[HSE06] Tl₄Al₂SiTe₂S₅ (P-1, #2): calculated minimum direct energy gap = 1.53 eV, calculated energy gap including spin-orbit interaction = 1.20 eV